DFT results

- tricarbonyl(1,3-cyclohexadiene)ruthenium adsorbed on amorphous SiO2 with 2.1 OSiMe3 and 2.1 OH per nm², adsorbed as the whole molecule, 0.69 per square nanometre: ωB97M-V//r2SCAN+rVV10 (remark: not checked against measurements; one small patch, and a learned potential made the glass; the surface is metastable, as it has a lower form) electronic adsorption energy ΔE$_{ads}$, exothermic negative -0.85 eV
- bare Ir(111), O atom (in OH; bonded to H, and to 2 Ir of the surface) of the adsorbed product of the step H2O → OH* + H* (H2O dissociates at a bond to H), coverage 0.98 per nm²: r2SCAN+rVV10 (remark: the product may have lower forms) O-H bond distance 0.97 Å, O–Ir bond length to the surface 2.14 Å, perpendicular height above the outermost heavy atom of the adsorbate-free substrate 1.7 Å
- substrate-free HfO$_{2}$ film 7 cation layers thick, cut parallel to the (101) plane of the non-polar Pbcn crystal, indexed with a = 4.9 Å, b = 5.7 Å, c = 5.2 Å, no adsorbates: r2SCAN+rVV10 (remark: not checked against measurements) effective CN in cation plane 7, counted from the surface of higher vacuum energy 4.6
- SiCl$_{2}$N(C(CH$_{3}$)(NCH(CH$_{3}$)$_{2}$))(CH(CH$_{3}$)$_{2}$)* decomposition to SiCl$_{2}$* and iPr-amd* on CoSi$_{2}$(110) with Co/Si termination, iPr-amd: N,N'-diisopropylacetamidinate: RPBE//rev-vdW-DF2 (remark: not checked against measurements) reaction energy for separately adsorbed reactants and products -0.74 eV
- polar orthorhombic (Pca21) HfO2 with Sc on 6.25% of the cation sites and compensating vacancies on 1.56% of the O sites, (111) film at +3% biaxial strain, one quasi-random Hf30Sc2O63 cell, single domain, axis 1 the long one and 3 along the polarization as counted from fluorite: DFT (PBEsol) (remark: not checked against measurements) stiffness coefficient C44 70 GPa, stiffness coefficient C55 30 GPa, stiffness coefficient C66 83 GPa
- AlF$_{3}$ → AlF$_{2}$ + F (gas phase): CCSD(T)//ωB97X-D3(BJ) (remark: not checked against measurements) dissociation energy at 0 K 6.69 eV
- GaN(10-10) passivated with NH$_{2}$ on Ga and H on N, one on each top-layer atom, reaction N-H* + N-GaMe2* → (N)2GaMe* + CH4 (later ligand exchange; following N-H* + GaMe3 → N-GaMe2* + CH4; the grafted Ga is bonded to one N and one NH2 of the surface), 0.99 nm² simulation cell: HSE06-D3(BJ)//r2SCAN+rVV10 (remark: r2SCAN+rVV10 missed its lab check on barriers; a lower path may exist; other bonds change too) reverse barrier from the adsorbed products 1.25 eV
- InGaZnO$_{4}$ in the amorphous state, O atom (bonded to 1 In, 1 Ga and 2 Zn; 3.17 Å from the defect) at an O vacancy holding one H (charge -1; as H on metal; the missing O was bonded to 1 In, 1 Ga and 1 Zn; nearest metals Ga at 1.4 Å, In at 1.7 Å, Zn at 2.2 Å, Zn at 3.3 Å and In at 3.5 Å): HSE06 on r2SCAN geometries (remark: such values missed their lab check; a learned potential made the glass; metals trap two of the electrons, and in HSE06 such forms are almost never as stable as charge +1) C_Q(¹⁷O) 3.36 MHz
- β-Si$_{3}$N$_{4}$(0001) covered with NH$_{2}$ (6.0 nm⁻²) and NH (6.0 nm⁻²), band of the Si-C stretch of CH3 bonded to Si (mixed with the rock of CH3 bonded to Si; bend of NH bonded to two Si; one mode per cell) at the reacting site after the step N-H* + SiMe3Cl → N-SiMe3* + HCl, slab model with a cell area of 1.5 nm²: DFT (PBEsol) (remark: not checked against measurements; the product may have lower forms; less sure, as it couples to atoms that were held; rough, from few k-points) I$_{IR}$ per cell (in-plane, x + y) 89 km/mol
- reaction cyclo[CCCHCHCH]* → CCHCHCHC* on Mo(110) precovered with 10.7 O per nm², periodic surface cell of 1.12 square nanometres: r2SCAN+rVV10//rev-vdW-DF2 (remark: the same calculation in rev-vdW-DF2 missed its lab check on clean surfaces' barriers; the layer has a lower arrangement that the search missed; the barrier may be far too high, as the path may not begin at the reactant's lowest pose; the layer rearranges into a higher form than its reference, and a lower one may exist) activation barrier relative to the adsorbed reactant 1.09 eV, transition-state destabilisation relative to the clean surface, both energies referenced to the gas (positive = less stable) 1.41 eV
- elementary step SiCl2CH2CHCH2* → SiClCH2CHCH2* + Cl* at the Ni/Si-terminated (111) surface of NiSi: rev-vdW-DF2 (remark: this method missed its lab check) activation barrier relative to the adsorbed reactant 0.16 eV
- amorphous In-Ga-Zn oxide (In:Ga:Zn = 1:1:2), O atom (bonded to 2 In and 2 Zn at 1.93 to 2.21 Å), defect-free, quenched sample 6: LAK on r2SCAN geometries (remark: such values missed their lab check; a learned potential made the glass) C_Q(¹⁷O) -2.16 MHz
- amorphous multicomponent oxide with In, Ga and Zn cations in a mole ratio of 2:1:1, O atom (bonded to 1 In, 1 Ga and 1 Zn; 2.75 Å from the defect) at an O vacancy holding two H (charge +2; as one H on metal and a hydroxyl; the missing O was bonded to 2 Ga and 1 Zn; nearest metals Ga at 1.8 Å, Ga at 1.9 Å, Zn at 2.1 Å, Ga at 2.5 Å and Ga at 3.7 Å): r2SCAN meta-GGA (remark: such values missed their lab check; a learned potential made the glass) C_Q(¹⁷O) 4.93 MHz, asymmetry η$_{Q}$ of the quadrupole coupling tensor 0.37
- osbornite (titanium(III) nitride), fluorine substituting for nitrogen: r2SCAN meta-GGA (remark: not checked against measurements) V$_{rel}$ 4.4 Å³, strain derivative of the formation energy under tensile biaxial strain in the (001) plane -127 meV/%, slope of defect formation energy vs. axial tensile strain, uniaxial stress in the [100] direction -52 meV/%
- W_Se in free-standing monolayer Janus 2H-WSSe: rev-vdW-DF2 (remark: not checked against measurements) formation energy when neutral (from bcc W and solid Se) 6.08 eV
- diamond cubic Si (Fd-3m), C on Si's site next to S on Si's site, charge +1, spin 1/2, about C3v symmetry: DD-PBE0 on HSE06 geometries (remark: sensitive to the k-mesh) spin population summed over all C atoms 0.46 electrons, spin population summed over all S atoms 0.02 electrons, spin population summed over all Si atoms 0.53 electrons
- bond scission in adsorbed SiHF$_{2}$ yielding SiF$_{2}$* + H* on the Si/Ti-terminated (131) plane of the C54 polymorph of TiSi$_{2}$ (Miller indices for a < b < c): rev-vdW-DF2 d$_{TS}$(Si-H), breaking bond 3.18 Å, ν$_{imag}$ of the transition state (magnitude, slab frozen) 339 1/cm, q$_{ads}$(TS), net Bader charge -1.07 e, zero-point energy contribution to the forward activation barrier -0.08 eV
- amorphous multicomponent oxide with In, Ga and Zn cations in a mole ratio of 4:1:1, O atom (bonded to 3 In and 1 Zn; 3.87 Å from the defect) at an O vacancy holding one H (charge +1; as H on metal; the missing O was bonded to 1 In and 2 Ga; nearest metals Ga at 1.8 Å, In at 2.3 Å, Ga at 2.7 Å, In at 3.6 Å and In at 3.6 Å): r2SCAN meta-GGA (remark: not checked against measurements; a learned potential made the glass; without the cell's charged background, about 0.2 eV higher per unit of positive charge; with the core hole its sign may differ) O 1s XPS binding energy shift (initial-state approximation) referenced to the mean of all O sites in the defect-free film 0.64 eV, change in the atom's initial-state O 1s binding energy on introducing the defect -0.03 eV
- tetragonal dimolybdenum boride, r²SCAN geometry: LAK (remark: the lattice has imaginary phonons at 295 K in one or more functionals) ⟨v$_{F}$⟩ 5.39 ×10⁵ m/s
- reaction Ru(CH2CHCHCH2)(PhEt)* → Ru(cyclo[C(CH2CH2)CHCHCHCHCH])(CH2CHCHCH2)* + H* on Ru(10-15), PhEt: ethylbenzene: r2SCAN+rVV10//rev-vdW-DF2 (remark: this method puts whole depositions too far uphill; a bond is so stretched that an adsorbate may be little more than its pieces) reaction energy for separately adsorbed reactants and products -1.59 eV
- porous OSG (SiCOH) network of composition Si$_{27}$C$_{18}$O$_{45}$H$_{54}$ with three Si atoms for every two methyl groups, one Ar atom, static, min.-energy site, 1 cell, d(center–nearest atom) = 2.91 Å in pristine glass, min. contact d(Ar···H) = 3.00 Å: r2SCAN+rVV10 (remark: the glass is a bond-switching model) largest harmonic wavenumber of the guest species with the host immobilized 40 1/cm, 2nd highest harmonic frequency from the guest-only partial Hessian 40 1/cm
- amorphous oxide of Ga and Zn in the atomic ratio 1:5, Zn atom (bonded to 4 O; 3.81 Å from the defect) at interstitial H (charge -1; as a hydroxyl; nearest metals Zn at 2.5 Å, Zn at 2.6 Å, Zn at 2.7 Å, Zn at 3.0 Å and Zn at 3.0 Å): HSE06 on r2SCAN geometries (remark: such values missed their lab check; a learned potential made the glass; it may ionize in a larger cell; metals trap two of the electrons, and in HSE06 such forms are almost never as stable as charge +1) QCC C_Q for Zn-67 -10.0 MHz
- metallic rhodium (Rh) (Fm-3m), vacancy-mediated jump of one Ir solute atom into an adjacent vacant Rh site, hop length 2.69 Å, hop vector (0, 0.5, 0.5) in units of the lattice vectors a, b, c: PBEsol + a wind-force scattering model (remark: the same calculation in r2SCAN missed its lab check; the calculated sign isn't robust; its sign is often wrong in transition metals) electron-wind coefficient K = Z*$_{wind}$ ρ for current along the jump (negative for a push along the electron flow) 9 μΩ-cm
- Si3Ge (P-4m2) with Ga on 2.08% of the Si sites (7.5×10²⁰ cm⁻³), ordered alloy, periodic array of neutral dopants, site beside 2 Si and 2 Ge, at the undoped r2SCAN lattice, site symmetry mm2, no spin-orbit coupling: LAK on r2SCAN geometries (remark: not checked against measurements; another form is close in energy, and other methods may prefer it) free-hole-to-acceptor ratio p/N$_{A}$ 1
- the gas-phase dissociation RhCp(CO)(NCMe) → Rh(CO)(NCMe) + Cp, NCMe: acetonitrile: B2GP-PLYP-D3(BJ)//ωB97X-D3(BJ) (remark: not checked against measurements) dissociation energy at 0 K 3.21 eV
- amorphous In-Ga-Zn oxide (In:Ga:Zn = 1:3:6), Zn atom (bonded to 4 O; 2.40 Å from the defect) at interstitial H (charge -1; as a hydroxyl; nearest metals Zn at 2.4 Å, Zn at 2.4 Å, In at 2.6 Å, Zn at 2.7 Å and Zn at 2.7 Å): r2SCAN meta-GGA (remark: such values missed their lab check; a learned potential made the glass; metals trap two of the electrons, and in HSE06 such forms are almost never as stable as charge +1) QCC C_Q for Zn-67 24.9 MHz, asymmetry η$_{Q}$ of the quadrupole coupling tensor 0.67
- pair of neutral Ne and I atoms in vacuum, lowest of the calculated electronic states: scalar-relativistic r2SCAN highest occupied molecular orbital (HOMO) energy at r = 3 Å -6.95 eV
- CH$_{3}$CH$_{2}$I on the (111) surface of platinum: detailed balance with unit sticking on r2SCAN+rVV10//rev-vdW-DF2 (remark: the same calculation in rev-vdW-DF2 missed its lab check on binding energies) base-10 logarithm of the desorption rate constant in s⁻¹ at 200 °C 1.1, base-10 logarithm of the desorption rate constant in s⁻¹ at 300 °C 3.7, base-10 logarithm of the desorption rate constant in s⁻¹ at 400 °C 5.5
- nonpolar orthorhombic Pbcn HfO$_{2}$ co-doped with 12.5% Y on the cation sublattice and 6.25% F on the anion sublattice, stress-free, Hf$_{28}$Y$_{4}$O$_{60}$F$_{4}$ SQS supercell, one configuration: r2SCAN+rVV10 CN_eff(F) 2.9, average bond distance of F to its bonded neighbors 2.218 Å
- gas-phase reaction Rh(Me-amd)(CO)$_{2}$ + NH$_{3}$ → RhH(Me-amd)(NH$_{2}$)(CO)$_{2}$, Me-amd: N,N'-dimethylacetamidinate: transition-state theory with Eckart tunneling on r2SCAN-D4//ωB97X-D3(BJ) (remark: the same calculation in ωB97M-V missed its lab check on rates; may be far slower at low pressure) log10 k at 100 °C (high-pressure limit, k in cm³ molecule⁻¹ s⁻¹) -34.8, log10 k at 200 °C (high-pressure limit, k in cm³ molecule⁻¹ s⁻¹) -30.4, log10 k at 300 °C (high-pressure limit, k in cm³ molecule⁻¹ s⁻¹) -27.4, log10 k at 400 °C (high-pressure limit, k in cm³ molecule⁻¹ s⁻¹) -25.3
- the aqueous oxidation of the Si-H bond of SiH2F-H by peracetic acid, 3 further explicit waters, etchant at 1 mol/L, multistep oxidation: B3LYP-D4/C-PCM (remark: this method missed its lab check) rise in G at 25 °C evaluated between the same two points as the ωB97M-V barrier 72.6 kJ/mol
- P substituting for Al at the coincidence interface of RuAl(110) with Si-terminated 3C-SiC(111), substituting on the most open Al site, one solute atom per 1.64 nm², matched at 13:20 surface cells, rotated by 16.1°, SiC strained by 0.8% and -1.3%: r2SCAN meta-GGA (remark: not checked against measurements; an idealized interface, with no sites tried inside the SiC; the host has moments that may be an artifact) E$_{seg}$ vs. substitutional solute in bulk RuAl (E$_{seg}$ < 0: segregation favored) 0.28 eV